Calculated properties

PBEsol on HSE06 geometries gives Pd on In's site in bixbyite In2O3 (Ia-3) (charge 0, spin 1/2, on the In site with 6 O at a mean 2.18 Å, about Ci symmetry, nucleus: In with 6 O at 2.14 to 2.24 Å, 3.35 Å from the atom with the most spin, mean of 2 alike, the lower in axial coupling's size of 2 such) an e²Qq/h of ¹¹⁵In of 142 MHz and a local spin population from Voronoi analysis of 0.000 electrons.